Task: estimate the r2SCAN's bands with HSE06's correction to the gap (with spin-orbit coupling) result for Tl3TaSe4 (I-43m) (temperature: 600, doping: 21).
Answer: calculated band gap with SOC (negative for band overlap) 2.34 eV

Q: What does r2SCAN's bands with HSE06's correction to the gap (with spin-orbit coupling) give for LaAlH6 (R-3m) (temperature: 600, doping: 21)?
A: The calculated band gap with SOC (negative for band overlap) is 3.38 eV.

Q: What does r2SCAN's bands with HSE06's correction to the gap (with spin-orbit coupling) give for KBiSe2 (R-3m) (temperature: 300, doping: 20)?
A: The calculated band gap with SOC (negative for band overlap) is 1.21 eV.

Task: estimate the r2SCAN's bands with HSE06's correction to the gap (with spin-orbit coupling) result for SrH2 (I4/mmm) (temperature: 300, doping: 20).
Answer: calculated band gap with SOC (negative for band overlap) 1.64 eV

Task: estimate the r2SCAN's bands with HSE06's correction to the gap (with spin-orbit coupling) result for 1T-Sc2CCl2 (P-3m1) (temperature: 600, doping: 21).
Answer: calculated band gap with SOC (negative for band overlap) 1.62 eV

Q: What does DFT-PBEsol give for trigonal ordered Rb0.5Li0.5CdBi (P-3m1) (temperature: 300, doping: 20)?
A: The calculated band gap with SOC (negative for band overlap) is 0.04 eV.

Q: What does DFT-r2SCAN give for SrBeAsH (P3m1) (temperature: 600, doping: 20)?
A: The calculated band gap with SOC (negative for band overlap) is 1.84 eV.